compound  case  theory  Al–Br distance (bond formed in the reaction) [Å]  Mayer bond index of the Al-Br bond that the reaction creates
initial complex of TaH$_2$Br$_3$ with AlH$_3$ on the gas-phase ligand-exchange pathway to TaH$_3$Br$_2$ + AlH$_2$Br  spin multiplicity 1  ωB97X-D3(BJ)  3.48  0.00